First-principles data

ScICl3 (space group C2/m) | r2SCAN+rVV10 | average volume per atom: 34 Å³ per atom